First-principles data

formula & system & method & remark & energy of the Bi interstitial or interstitialcy above the most stable state of Bi there [eV] \\
\hline
Bi diffusion along the coincidence interface of Rh(111) with O-terminated α-quartz SiO2(0001) & matched at 13:4 surface cells, rotated by 13.9°, SiO2 strained by -1.5% and -1.5% & r2SCAN & this method missed its lab check; an idealized interface; metastable, as the host can rebuild around the defect; the defect probably lies lower away from the interface & 1.28 \\